Relaxed structures from a DFT study of Al on Se's site in free-standing monolayer InSe

They can include metastable forms and reference structures, such as a clean host or a free molecule. Learned potentials proposed many of the starting structures, and made any amorphous part.

A slab (AlIn72Se71, charge +2, net moment 1 μB), relaxed in r2SCAN+rVV10:
144
Lattice="24.0428 0 0 -12.0214 20.8217 0 0 0 21" pbc="T T F"
Se 4.133 2.271 7.723
Se -9.925 19.585 7.741
Se 8.078 2.305 7.838
Se 2.02 5.911 7.753
Se 4.021 9.313 7.842
Se -7.982 16.151 7.846
Se 9.922 19.597 7.779
Se 12.042 2.31 7.881
Se 16.022 2.307 7.891
Se 19.982 2.269 7.896
Se 6.025 5.793 7.868
Se 10.037 5.784 7.867
Se 14.036 5.78 7.891
Se 18.041 5.779 7.914
Se -1.994 5.855 7.885
Se 16.037 9.248 7.892
Se -4.007 9.263 7.891
Se -0.002 9.268 7.9
Se 8.023 9.262 7.862
Se 12.031 9.25 7.877
Se -6 12.711 7.884
Se -2.003 12.726 7.882
Se 1.996 12.738 7.874
Se 6.004 12.732 7.865
Se 10.017 12.717 7.866
Se 14.033 12.711 7.872
Se -3.996 16.186 7.868
Se -0.002 16.195 7.879
Se 3.992 16.194 7.877
Se 7.975 16.161 7.851
Se 12.021 16.181 7.874
Se -5.992 19.654 7.868
Se -1.99 19.657 7.867
Se 2.002 19.662 7.884
Se 5.999 19.66 7.906
Se 0.101 2.27 8.551
In 8.043 -0.001 9.137
In 6.103 3.46 9.104
In 21.851 3.585 9.061
In 2.463 3.722 9.063
In 4.051 7.027 9.11
In 8.047 6.956 9.138
In 6.035 10.431 9.146
In 12.025 13.848 9.145
In 8.01 13.854 9.149
In -9.968 17.282 9.117
In -5.996 17.328 9.14
In 9.971 17.272 9.122
In 12.036 20.343 9.069
In -7.996 20.818 9.096
In 10.051 3.479 9.153
In 14.016 3.475 9.174
In 17.964 3.481 9.191
In 12.027 6.945 9.161
In 0.051 6.979 9.172
In 16.013 6.951 9.178
In 19.995 6.994 9.191
In -2.011 10.435 9.173
In 2.02 10.442 9.154
In 10.028 10.406 9.15
In 14.025 10.405 9.163
In 18.023 10.417 9.176
In -4.005 13.883 9.162
In -0.004 13.89 9.163
In 4.004 13.882 9.155
In 16.036 13.852 9.158
In -2.001 17.349 9.156
In 1.993 17.348 9.164
In 5.99 17.322 9.16
In -0.001 20.819 9.161
In 3.981 20.815 9.176
In 7.999 20.761 9.186
Al 0.007 2.314 10.986
In 3.972 0.023 11.887
In 8.013 0.009 11.922
In 12.003 -0.002 11.948
In 6.038 3.474 11.899
In 10.02 3.479 11.94
In 2.203 3.678 11.893
In 12.02 6.945 11.949
In 4.046 7.008 11.905
In 8.04 6.955 11.924
In 2.015 10.435 11.941
In 6.029 10.425 11.933
In 10.024 10.408 11.939
In -4.014 13.894 11.949
In -0.008 13.892 11.949
In 4.001 13.88 11.943
In 8.009 13.857 11.936
In 12.022 13.853 11.931
In 16.022 13.877 11.945
In -6.018 17.347 11.924
In 5.989 17.323 11.946
In 9.978 17.278 11.917
In 14.03 17.333 11.912
In -2.014 17.355 11.942
In 11.921 20.552 11.91
In 14.003 3.475 11.962
In 17.959 3.484 11.981
In 21.779 3.596 11.976
In 0.022 6.965 11.958
In 16.006 6.954 11.967
In 19.995 6.984 11.982
In -2.014 10.439 11.956
In 14.021 10.41 11.951
In 18.019 10.423 11.964
In 1.986 17.349 11.95
In 3.971 20.814 11.96
In 7.986 20.781 11.97
Se 3.994 2.327 13.199
Se 8.004 2.318 13.208
Se 12.007 2.311 13.229
Se 6.007 5.785 13.164
Se 10.015 5.785 13.221
Se 14.018 5.783 13.239
Se 0.001 9.264 13.213
Se 4.019 9.279 13.219
Se 8.016 9.255 13.214
Se 12.02 9.255 13.226
Se 16.025 9.259 13.242
Se -6.016 12.736 13.231
Se -2.011 12.738 13.234
Se 1.996 12.731 13.226
Se 6.006 12.725 13.221
Se 10.017 12.722 13.217
Se 14.022 12.726 13.226
Se -8.025 16.206 13.212
Se -4.025 16.211 13.221
Se -0.016 16.2 13.228
Se 3.991 16.19 13.228
Se 7.994 16.17 13.226
Se 12.018 16.197 13.178
Se 5.988 19.65 13.224
Se -10.043 19.686 13.203
Se -6.058 19.692 13.159
Se -2.03 19.67 13.219
Se 1.981 19.661 13.235
Se 16.005 2.301 13.257
Se 20.001 2.283 13.277
Se -1.989 5.802 13.268
Se 18.026 5.786 13.252
Se 2.04 5.857 13.258
Se -4.006 9.271 13.254
Se 9.961 19.594 13.272

A slab (AlIn72Se71, charge +2, net moment 1 μB), relaxed in r2SCAN+rVV10:
144
Lattice="24.0428 0 0 -12.0214 20.8217 0 0 0 21" pbc="T T F"
Se 4.13 2.271 7.728
Se -9.924 19.58 7.737
Se 8.075 2.304 7.841
Se 2.02 5.908 7.759
Se 4.02 9.31 7.846
Se -7.981 16.147 7.846
Se 9.918 19.59 7.773
Se 12.04 2.308 7.883
Se 16.021 2.305 7.892
Se 19.981 2.267 7.895
Se 6.023 5.79 7.873
Se 10.035 5.782 7.87
Se 14.034 5.778 7.893
Se 18.04 5.777 7.915
Se -1.994 5.854 7.888
Se 12.03 9.247 7.879
Se 16.036 9.246 7.893
Se -4.007 9.261 7.893
Se -0.002 9.266 7.904
Se 8.021 9.259 7.865
Se -6 12.709 7.885
Se -2.004 12.725 7.884
Se 1.995 12.736 7.877
Se 6.003 12.728 7.867
Se 10.016 12.714 7.867
Se 14.033 12.708 7.872
Se -3.996 16.184 7.869
Se -0.003 16.193 7.881
Se 3.99 16.192 7.878
Se 7.972 16.156 7.85
Se 12.02 16.177 7.874
Se -5.993 19.652 7.87
Se -1.991 19.655 7.87
Se 2.001 19.66 7.886
Se 5.997 19.657 7.906
Se 0.101 2.263 8.546
In 6.101 3.457 9.109
In 21.854 3.58 9.057
In 2.452 3.715 9.066
In 4.05 7.025 9.115
In 8.045 6.954 9.142
In 6.034 10.429 9.15
In 12.024 13.845 9.145
In -9.968 17.278 9.115
In -5.997 17.326 9.141
In 9.969 17.268 9.12
In 12.034 20.332 9.065
In -7.999 20.816 9.097
In -3.98 20.819 9.14
In 10.049 3.477 9.156
In 14.015 3.473 9.176
In 17.964 3.479 9.191
In 12.026 6.942 9.163
In 16.011 6.949 9.179
In 0.051 6.978 9.176
In 19.994 6.991 9.192
In -2.011 10.434 9.175
In 2.019 10.441 9.158
In 10.026 10.403 9.152
In 14.024 10.402 9.164
In 18.023 10.415 9.177
In 16.035 13.849 9.159
In -4.006 13.881 9.164
In -0.004 13.889 9.165
In 4.003 13.88 9.158
In 8.009 13.85 9.151
In -2.002 17.347 9.158
In 1.992 17.346 9.166
In 5.989 17.319 9.16
In -0.003 20.817 9.163
In 3.98 20.813 9.177
In 8.001 20.757 9.183
Al 0.007 2.309 10.984
In 3.968 0.02 11.888
In 8.012 0.007 11.924
In 6.035 3.471 11.905
In 10.019 3.477 11.944
In 2.198 3.681 11.899
In 4.045 7.007 11.911
In 8.04 6.953 11.928
In 2.015 10.435 11.944
In 6.028 10.424 11.937
In 10.023 10.405 11.941
In 4 13.879 11.946
In 8.008 13.854 11.938
In 12.021 13.85 11.931
In 16.021 13.874 11.946
In -6.019 17.345 11.925
In 5.988 17.321 11.947
In 9.977 17.276 11.916
In 14.03 17.33 11.911
In -2.015 17.354 11.945
In 11.922 20.545 11.903
In 14.003 3.473 11.963
In 17.961 3.482 11.982
In 21.785 3.599 11.974
In 12.019 6.943 11.951
In 0.023 6.967 11.962
In 16.005 6.952 11.968
In 19.993 6.984 11.983
In -2.015 10.438 11.959
In 14.02 10.408 11.952
In 18.017 10.422 11.965
In -4.015 13.893 11.951
In -0.009 13.891 11.952
In 1.986 17.347 11.952
In -0.019 20.818 11.951
In 3.971 20.812 11.961
In 7.989 20.777 11.967
Se 3.989 2.325 13.201
Se 8.002 2.315 13.211
Se 12.006 2.309 13.232
Se 6.006 5.783 13.168
Se 10.014 5.783 13.225
Se 14.018 5.782 13.241
Se -0.001 9.265 13.218
Se 4.018 9.279 13.224
Se 8.016 9.253 13.217
Se 12.02 9.252 13.228
Se 16.024 9.257 13.243
Se -6.016 12.735 13.232
Se -2.013 12.738 13.237
Se 1.995 12.731 13.229
Se 6.005 12.724 13.224
Se 10.017 12.72 13.218
Se 14.021 12.724 13.227
Se -8.026 16.204 13.213
Se -4.026 16.209 13.223
Se -0.017 16.2 13.23
Se 3.991 16.189 13.23
Se 7.993 16.168 13.226
Se 12.017 16.194 13.177
Se 5.99 19.649 13.223
Se -10.045 19.681 13.202
Se -6.061 19.69 13.16
Se -2.031 19.669 13.221
Se 1.981 19.66 13.237
Se 16.006 2.3 13.257
Se 20.006 2.281 13.272
Se -1.991 5.804 13.268
Se 18.026 5.784 13.252
Se 2.039 5.859 13.265
Se -4.008 9.271 13.256
Se 9.963 19.592 13.27

A slab (AlIn72Se71, net moment 1 μB), relaxed in r2SCAN+rVV10:
144
Lattice="24.0428 0 0 -12.0214 20.8217 0 0 0 21" pbc="T T F"
Se 4.084 2.29 7.685
Se 2.02 5.864 7.69
Se -9.969 19.649 7.746
Se 8.076 2.303 7.754
Se 12.043 2.308 7.784
Se 16.022 2.305 7.799
Se 20.013 2.275 7.793
Se -1.985 5.827 7.769
Se 6.017 5.788 7.808
Se 10.039 5.789 7.768
Se 14.043 5.785 7.787
Se -4.005 9.268 7.801
Se 4.027 9.313 7.755
Se 8.029 9.268 7.767
Se 12.036 9.261 7.78
Se 16.041 9.255 7.794
Se -6.002 12.725 7.802
Se -1.999 12.725 7.801
Se 2 12.734 7.794
Se 6.014 12.743 7.781
Se 10.028 12.735 7.783
Se 14.034 12.73 7.79
Se -7.997 16.182 7.792
Se -4.003 16.197 7.798
Se 0.001 16.195 7.802
Se 4.004 16.201 7.803
Se 7.997 16.187 7.791
Se 12.025 16.219 7.842
Se -1.996 19.659 7.793
Se 2.009 19.661 7.804
Se 9.968 19.655 7.774
Se 18.061 5.772 7.851
Se 0.004 9.232 7.858
Se -6.027 19.679 7.852
Se 6.033 19.678 7.878
Se 0.077 2.339 8.965
In 6.065 3.43 9.024
In 4.001 7.009 9.025
In 8.038 6.954 9.043
In 8.033 0.01 9.071
In 12.023 0 9.072
In 16.014 0.003 9.099
In 3.977 0.059 9.088
In 18.015 3.439 9.093
In 10.046 3.479 9.052
In 14.027 3.476 9.07
In 0.045 6.891 9.103
In 12.034 6.946 9.053
In 16.034 6.946 9.076
In -3.975 6.973 9.093
In -6.008 10.417 9.081
In -2.004 10.42 9.09
In 2.022 10.424 9.075
In 6.032 10.43 9.051
In 10.03 10.417 9.052
In 14.034 10.415 9.064
In -8.006 13.877 9.077
In -4 13.885 9.079
In 0.001 13.884 9.079
In 4.008 13.882 9.071
In 8.019 13.876 9.065
In 12.03 13.879 9.07
In -6.004 17.346 9.083
In 6.006 17.336 9.096
In 9.978 17.347 9.08
In -9.97 17.359 9.079
In -2.002 17.352 9.077
In 2 17.35 9.082
In 20.067 0.008 9.154
In 21.728 3.664 9.231
In 12.034 20.406 9.234
In 2.552 3.785 9.268
Al 0.02 2.323 11.449
In 6.052 3.454 11.818
In 10.034 3.479 11.836
In 12.029 6.948 11.839
In 4.018 6.993 11.82
In 8.041 6.956 11.823
In 6.029 10.424 11.835
In 10.029 10.413 11.837
In 14.032 10.415 11.849
In 8.01 13.86 11.848
In 8.021 0.018 11.855
In 12.009 -0.001 11.858
In 15.994 0.001 11.88
In 3.952 0.054 11.894
In 17.974 3.449 11.885
In 14.006 3.476 11.853
In 0.022 6.878 11.908
In -3.988 6.961 11.886
In 16.023 6.951 11.858
In -6.011 10.418 11.865
In -2.011 10.419 11.871
In 2.023 10.413 11.858
In -8.01 13.88 11.861
In -4.003 13.886 11.865
In -0.003 13.88 11.863
In 4.001 13.873 11.857
In 12.028 13.87 11.852
In -6.013 17.345 11.864
In 1.992 17.346 11.866
In 5.995 17.321 11.878
In 9.969 17.308 11.873
In -9.994 17.363 11.873
In -2.009 17.352 11.862
In 8.015 20.818 11.955
In 21.771 3.527 12.066
In 2.206 3.606 12.07
In 11.919 20.568 12.062
Se 8.059 2.326 13.13
Se 12.017 2.315 13.129
Se 6.024 5.792 13.055
Se 10.029 5.792 13.113
Se 14.022 5.789 13.129
Se 18.031 5.785 13.12
Se 0.005 9.247 13.104
Se 4.043 9.294 13.132
Se 8.028 9.26 13.112
Se 12.028 9.257 13.118
Se 16.028 9.26 13.137
Se -6.008 12.728 13.139
Se -2.003 12.73 13.147
Se 1.999 12.724 13.138
Se 6.011 12.721 13.128
Se 10.022 12.719 13.125
Se 14.029 12.722 13.134
Se -4.007 16.198 13.144
Se -0.01 16.192 13.14
Se 3.985 16.179 13.147
Se 12.021 16.193 13.108
Se 5.969 19.64 13.142
Se -6.025 19.679 13.094
Se -2.012 19.664 13.136
Se 1.977 19.655 13.148
Se 15.97 2.31 13.164
Se -4.015 9.277 13.159
Se 7.982 16.143 13.159
Se -8.003 16.179 13.151
Se 4.161 2.312 13.256
Se 19.866 2.27 13.315
Se -2.02 5.852 13.27
Se 2.085 5.937 13.268
Se 9.89 19.527 13.314
Se -9.975 19.619 13.257

A slab (AlIn72Se71, net moment 1 μB), relaxed in r2SCAN+rVV10:
144
Lattice="24.0428 0 0 -12.0214 20.8217 0 0 0 21" pbc="T T F"
Se 4.031 2.319 7.791
Se 8.039 2.311 7.777
Se 12.034 2.308 7.774
Se 16.034 2.307 7.792
Se 20.04 2.294 7.829
Se -1.987 5.784 7.841
Se 2.02 5.802 7.791
Se 6.024 5.791 7.789
Se 10.035 5.79 7.767
Se 14.041 5.786 7.779
Se 18.052 5.779 7.817
Se -4 9.248 7.806
Se 0.004 9.236 7.834
Se 4.017 9.277 7.776
Se 8.028 9.265 7.766
Se 12.037 9.262 7.772
Se 16.041 9.255 7.789
Se -6.006 12.726 7.798
Se -2.004 12.718 7.801
Se 2 12.722 7.794
Se 6.011 12.737 7.771
Se 10.028 12.735 7.776
Se 14.033 12.732 7.788
Se -8.014 16.201 7.805
Se -4.013 16.197 7.8
Se -0.006 16.192 7.795
Se 4.002 16.195 7.794
Se 8.009 16.2 7.79
Se 12.027 16.211 7.814
Se -10.01 19.676 7.835
Se -6.025 19.677 7.833
Se -2.008 19.663 7.794
Se 2.002 19.661 7.795
Se 6.015 19.667 7.833
Se 10.003 19.674 7.82
Se 0.071 2.345 8.055
In 10.037 3.478 9.046
In 12.034 6.947 9.047
In 8.034 6.952 9.045
In 6.027 10.423 9.044
In 10.031 10.417 9.046
In 4.004 0.038 9.111
In 8.02 0.011 9.077
In 12.018 0.002 9.064
In 16.016 0 9.081
In 6.038 3.47 9.055
In 14.027 3.473 9.053
In 18.028 3.461 9.08
In 22.002 3.489 9.141
In -3.995 6.945 9.098
In 0.034 6.921 9.113
In 16.035 6.943 9.066
In 4.021 6.965 9.054
In -6.004 10.412 9.072
In -2.002 10.41 9.086
In 2.017 10.412 9.077
In 14.034 10.415 9.057
In -8.009 13.884 9.072
In -4.004 13.883 9.075
In -0.001 13.879 9.072
In 4.007 13.877 9.063
In 8.017 13.88 9.051
In 12.028 13.884 9.065
In 1.997 17.348 9.07
In 6.005 17.339 9.08
In -10.007 17.358 9.095
In -6.012 17.354 9.086
In -2.006 17.352 9.072
In 10.008 17.351 9.076
In 8.013 20.816 9.124
In 12.017 20.762 9.149
In 2.17 3.566 9.221
In 6.095 3.485 11.838
In 10.049 3.48 11.83
In 14.003 3.475 11.837
In 4.065 7.011 11.837
In 8.047 6.959 11.829
In 12.033 6.951 11.831
In 6.036 10.434 11.828
In 10.034 10.415 11.831
In 14.033 10.415 11.842
In 4.001 13.87 11.85
In 8.007 13.858 11.834
In 12.027 13.872 11.849
In 3.989 0.04 11.901
In 8.017 0.013 11.862
In 12.008 0 11.85
In 17.948 3.467 11.864
In 21.789 3.484 11.942
In 0.027 6.911 11.904
In 16.025 6.949 11.851
In -4.015 6.96 11.883
In -6.009 10.417 11.857
In -2.005 10.413 11.869
In 2.017 10.409 11.862
In -8.009 13.88 11.856
In -4.005 13.884 11.86
In -0.004 13.878 11.857
In -10.007 17.336 11.88
In 1.988 17.343 11.855
In 5.988 17.323 11.864
In 9.972 17.278 11.86
In -6.012 17.351 11.869
In -2.01 17.351 11.857
In 11.897 20.602 11.95
In 3.971 20.816 11.865
In 7.974 20.795 11.915
In 2.215 3.604 12.034
Al 0.05 2.337 12.641
Se 8.082 2.324 13.134
Se 12.024 2.313 13.125
Se 15.966 2.305 13.148
Se 6.05 5.807 13.103
Se 10.039 5.793 13.109
Se 14.023 5.786 13.117
Se 18.018 5.783 13.136
Se 0.003 9.256 13.133
Se 4.052 9.311 13.134
Se 8.033 9.268 13.108
Se 12.03 9.259 13.114
Se 16.029 9.259 13.129
Se -6.009 12.726 13.136
Se -2.005 12.728 13.14
Se 1.998 12.725 13.132
Se 6.012 12.727 13.125
Se 10.019 12.72 13.116
Se 14.029 12.721 13.128
Se 7.975 16.141 13.144
Se -4.007 16.194 13.14
Se -0.011 16.189 13.133
Se 3.982 16.177 13.134
Se 12.013 16.181 13.132
Se 5.955 19.633 13.147
Se -6.012 19.669 13.131
Se -2.008 19.661 13.133
Se 1.975 19.653 13.135
Se 4.19 2.324 13.218
Se 19.867 2.275 13.229
Se -2.023 5.809 13.193
Se 2.107 5.949 13.222
Se -4.015 9.273 13.155
Se -8.004 16.179 13.153
Se 9.893 19.527 13.234
Se -10.009 19.634 13.19

A slab (AlIn72Se71, net moment 1 μB), relaxed in r2SCAN+rVV10:
144
Lattice="24.0428 0 0 -12.0214 20.8217 0 0 0 21" pbc="T T F"
Se 4.167 2.262 7.481
Se -9.901 19.561 7.509
Se 0.128 2.258 7.607
Se 8.095 2.306 7.685
Se 6.009 5.798 7.717
Se 10.037 5.789 7.741
Se 1.964 5.88 7.684
Se 8.012 9.264 7.743
Se 10.009 12.725 7.746
Se 14.029 12.709 7.745
Se -7.97 16.134 7.689
Se -3.961 16.152 7.738
Se 12.008 16.192 7.721
Se -5.928 19.617 7.665
Se -1.942 19.647 7.736
Se 9.919 19.661 7.712
Se 12.08 2.312 7.768
Se 14.052 5.787 7.805
Se 16.04 9.231 7.806
Se 4.006 9.276 7.752
Se 12.026 9.253 7.762
Se -5.981 12.677 7.771
Se -1.988 12.681 7.801
Se 2.003 12.713 7.784
Se 6.007 12.731 7.766
Se 0.03 16.178 7.778
Se 4.019 16.203 7.786
Se 7.999 16.193 7.76
Se 2.051 19.674 7.804
Se 16.113 2.332 7.889
Se 18.065 5.764 7.92
Se -3.982 9.176 7.882
Se -0.015 9.207 7.866
Se 6.048 19.705 7.875
Se 20.167 2.374 8.018
Se -1.992 5.645 8.011
In 2.196 3.47 8.756
In -11.926 20.697 8.756
In -7.975 20.81 8.828
In 6.049 3.439 8.913
In -9.974 17.331 8.924
In 12.049 0 9.05
In 10.055 3.471 9.009
In 3.992 6.944 8.993
In 8.017 6.942 9
In 12.023 6.944 9.043
In 6.011 10.414 9.032
In 10.015 10.413 9.025
In 14.024 10.409 9.044
In -7.996 13.852 9.013
In -3.992 13.858 9.05
In 8.014 13.884 9.035
In 12.022 13.881 9.005
In -5.983 17.319 8.967
In -1.983 17.34 9.026
In 10.012 17.364 9.007
In -3.963 20.815 8.965
In 16.044 0.004 9.133
In 14.051 3.477 9.083
In 16.03 6.94 9.119
In -1.999 10.396 9.128
In 2.011 10.403 9.066
In 18.041 10.386 9.084
In 0.007 13.87 9.064
In 4.008 13.882 9.05
In 2.018 17.352 9.066
In 6.022 17.351 9.072
In 20.073 0.025 9.177
In 18.097 3.471 9.221
In -3.976 6.89 9.216
In 0.007 6.896 9.158
In -1.711 3.311 9.292
In 3.995 0.013 11.622
Al -0.38 2.541 11.553
In 2.114 3.521 11.553
In 12.027 20.697 11.562
In 8.013 0.005 11.748
In 5.993 3.454 11.702
In -10.013 17.366 11.712
In 12.008 0.001 11.836
In 9.989 3.474 11.793
In 3.981 6.945 11.781
In 7.997 6.943 11.783
In 11.988 6.954 11.828
In 2.002 10.413 11.849
In 6.001 10.411 11.817
In 10.001 10.42 11.81
In 13.997 10.433 11.829
In -4.014 13.89 11.836
In -0.005 13.883 11.849
In 4 13.882 11.836
In 8.009 13.889 11.82
In 12.01 13.896 11.789
In 16.012 13.903 11.796
In -6.015 17.35 11.75
In -2.008 17.354 11.81
In 10.001 17.37 11.795
In 16.008 0.003 11.914
In 13.955 3.484 11.863
In 15.972 6.973 11.903
In -2.017 10.423 11.909
In 17.989 10.459 11.864
In 6.003 17.346 11.855
In 1.998 17.353 11.851
In 20.036 0.056 11.977
In 17.926 3.514 12.001
In -0.043 6.9 11.958
In 19.949 7.004 11.996
Se 3.969 2.296 12.946
Se -10.019 19.708 12.941
Se 7.972 2.311 13.03
Se 5.988 5.75 13.012
Se -8.03 16.231 13.037
Se 12.039 16.23 13.027
Se -6.056 19.691 12.967
Se 11.953 2.313 13.115
In 21.891 3.526 13.11
Se 2.029 5.7 13.07
Se 9.981 5.782 13.079
Se 13.962 5.798 13.145
Se 4.011 9.239 13.1
Se 8.004 9.246 13.081
Se 11.995 9.269 13.1
Se 15.986 9.301 13.145
Se 2.003 12.728 13.123
Se 6.011 12.723 13.098
Se 10.019 12.736 13.084
Se -6.042 12.78 13.115
Se -2.014 12.757 13.143
Se 14.009 12.757 13.082
Se -4.029 16.221 13.077
Se -0.017 16.202 13.112
Se 3.998 16.187 13.126
Se 8.027 16.198 13.108
Se -2.039 19.67 13.076
Se 1.965 19.655 13.145
Se 10.1 19.688 13.081
Se 15.902 2.317 13.194
Se 0.014 9.269 13.154
Se -4.069 9.354 13.193
Se 5.994 19.637 13.166
Se 17.943 5.836 13.256
Se 19.664 2.222 13.519
Se -2.104 6.118 13.49

A slab (AlIn72Se71, net moment 3 μB), relaxed in r2SCAN+rVV10:
144
Lattice="24.0428 0 0 -12.0214 20.8217 0 0 0 21" pbc="T T F"
Se 4.009 2.304 7.642
Se 8.015 2.311 7.635
Se 12.022 2.312 7.636
Se 16.026 2.31 7.636
Se 20.032 2.306 7.638
Se -2 5.789 7.641
Se 1.996 5.789 7.638
Se 6.008 5.781 7.63
Se 10.017 5.781 7.63
Se 14.025 5.781 7.631
Se 18.032 5.782 7.632
Se -4.007 9.255 7.631
Se -0.001 9.253 7.636
Se 4.005 9.254 7.63
Se 8.013 9.252 7.627
Se 12.02 9.252 7.626
Se 16.028 9.252 7.628
Se -6.009 12.724 7.628
Se -2.004 12.725 7.633
Se 2.003 12.725 7.633
Se 6.009 12.725 7.63
Se 10.017 12.724 7.627
Se 14.025 12.723 7.626
Se -8.013 16.194 7.632
Se -4.007 16.195 7.635
Se 0 16.195 7.635
Se 4.006 16.196 7.636
Se 8.011 16.195 7.632
Se 12.021 16.196 7.63
Se -10.01 19.665 7.643
Se -6.011 19.665 7.642
Se -2.004 19.665 7.638
Se 2.003 19.664 7.638
Se 6.008 19.664 7.639
Se 10.009 19.665 7.64
Se 0 2.312 7.657
In 8.015 -0.001 8.914
In 12.021 -0.001 8.913
In 16.026 -0.001 8.916
In 2.011 3.474 8.918
In 6.01 3.469 8.908
In 10.017 3.469 8.909
In 14.024 3.47 8.911
In 18.03 3.469 8.907
In 22.031 3.473 8.919
In -4.009 6.942 8.908
In -0.001 6.946 8.924
In 4.006 6.941 8.905
In 8.012 6.939 8.903
In 12.02 6.94 8.904
In 16.028 6.94 8.905
In -6.012 10.411 8.903
In -2.005 10.412 8.909
In 2.003 10.411 8.908
In 6.01 10.41 8.903
In 10.017 10.41 8.901
In 14.024 10.41 8.901
In -8.014 13.879 8.903
In -4.008 13.881 8.908
In 0 13.881 8.909
In 4.007 13.88 8.908
In 8.013 13.88 8.905
In 12.021 13.88 8.902
In -10.018 17.348 8.908
In -6.011 17.35 8.913
In 6.009 17.35 8.913
In 10.016 17.348 8.908
In -2.004 17.351 8.912
In 2.002 17.35 8.913
In -8.011 20.818 8.928
In 8.008 20.819 8.922
In 12.019 20.812 8.921
In 0.002 0.038 11.721
In 8.015 0 11.7
In 12.021 0 11.698
In 16.027 0 11.701
In -1.968 3.452 11.72
In 1.969 3.451 11.721
In 6.017 3.474 11.692
In 10.019 3.47 11.694
In 14.023 3.47 11.696
In 18.023 3.475 11.691
In -0.002 6.943 11.709
In 4.014 6.944 11.689
In 8.015 6.941 11.688
In 12.02 6.94 11.688
In 16.025 6.942 11.69
In 20.028 6.946 11.692
In -6.013 10.412 11.688
In -2.006 10.414 11.694
In 2.005 10.412 11.693
In 6.011 10.411 11.688
In 10.018 10.409 11.685
In 14.023 10.41 11.686
In -8.013 13.877 11.688
In -4.007 13.881 11.693
In 0 13.881 11.694
In 4.007 13.881 11.693
In 8.013 13.878 11.69
In 12.021 13.877 11.687
In -6.009 17.348 11.698
In 6.01 17.349 11.699
In 10.017 17.342 11.692
In 14.026 17.341 11.692
In -2.003 17.351 11.697
In 2.003 17.351 11.698
In -8.013 20.818 11.713
In 8.013 20.819 11.707
Se 4.024 2.314 12.979
Se 8.018 2.314 12.973
Se 12.02 2.314 12.972
Se 16.023 2.314 12.975
Se 20.02 2.315 12.974
Se -2.014 5.798 12.979
Se 2.012 5.8 12.977
Se 6.013 5.786 12.967
Se 10.017 5.785 12.965
Se 14.023 5.786 12.967
Se 18.028 5.786 12.968
Se -4.012 9.26 12.969
Se -0.001 9.263 12.972
Se 4.01 9.258 12.968
Se 8.015 9.254 12.962
Se 12.02 9.254 12.962
Se 16.026 9.255 12.964
Se -6.011 12.723 12.967
Se -2.004 12.726 12.97
Se 2.004 12.725 12.969
Se 6.011 12.722 12.966
Se 10.018 12.721 12.963
Se 14.024 12.722 12.963
Se -8.011 16.186 12.971
Se -4.005 16.191 12.972
Se 0 16.193 12.971
Se 4.006 16.192 12.972
Se 8.012 16.186 12.971
Se 12.022 16.187 12.967
Se -10.011 19.646 12.981
Se 10.01 19.649 12.978
Se -6.005 19.659 12.978
Se -2.003 19.664 12.973
Se 2.002 19.664 12.974
Se 6.005 19.66 12.975
Al 0 2.313 13.374
